DFT results

DFT-r2SCAN gives Na3Sr3Sb2Bi (No. 189) a volume of 32.4 Å³/atom.

SevenNet-l3i5 (machine-learned potential) gives CsRbScAgF6 (No. 146) (remark: doubtful: the cell and its end members may not have kept one structure) an energy of mixing from Rb2ScAgF6 and Cs2ScAgF6 in the R-3 structure of 2.037 meV/atom.

DFT-r2SCAN predicts that Cd4Sn2Se3S5 (Pm) has a hole mass (harmonic mean over directions) of 0.647 m_e and an energy of mixing from Cd2SnSe4 and Cd2SnS4 in the I-42m structure of 1.893 meV/atom.

DFT-PBEsol gives Zr-site Pb (PbZr) (site 2 of 2) in Zr3SiO (No. 63) (8.33% Pb doping) a density of states within about 0.4 eV of the Fermi level of 0.504 states/eV per atom.

HSE12s gives K2Ag2GeS4(001) (No. 70) (slab thickness = 10.4 Å) an electron affinity of 2.36 eV.

DFT-PBEsol gives Pt4Au5(110) (No. 139) (slab thickness = 6.0 Å) a surface energy of 1.95 J/m2.

r2SCAN+rVV10 gives a two-dimensional (2D) nanosheet of CdBr2 (No. 166) (3-layer) (remark: doubtful) a hole mass (harmonic mean over directions) of 0.909 m_e.

DFT-HSE06 gives C-site Cl (ClC) (4-fold site) in Al8C3N4 (No. 166) (substitution level 1/12) a substitution energy of 1.77 eV.

DFT-HSE06 predicts that KHBr2(100) (No. 140) (slab thickness = 3.6 Å) has a surface energy of 0.11 J/m2.

DFT-PBEsol predicts that Ti2NbSb (No. 123) (remark: without LO-TO splitting) has a highest zone-center phonon frequency of 257 cm-1.

DFT-PBEsol predicts that Nb-site W (WNb) in NbAu (No. 67) (substitution level 1/16) has a density of states within about 0.4 eV of the Fermi level of 0.611 states/eV per atom.

r2SCAN+D3(BJ) predicts that a two-dimensional (2D) nanosheet of HfS2 (No. 166) (4-layer) has an ionization energy of 6.68 eV.

SevenNet-l3i5 (machine-learned potential) gives Ti3MnFe2 (No. 123) an elastic constant C44 of 40.23 GPa and a Poisson's ratio (Hill average) of 0.382.

DFT-PBEsol predicts that the (100) surface of Au2AgIn (I-4m2) (10.2 Å film) (remark: doubtful) has a density of states within about 0.2 eV of the Fermi level of 0.291 states/eV per atom.

DFT-PBEsol gives a (110) slab of Au8Sb (around 13 angstroms thick, outermost gold swapped out for silver) a density of states within about 0.2 eV of the Fermi level of 0.353 states/eV per atom.

r2SCAN+SOC gives La3Ni3Au3Sn5Sb (No. 3) (two solute atoms far from each other) (remark: doubtful: it includes the strain energy of another functional's geometry) an interaction energy of the pair (negative for attraction) of -0.003 eV.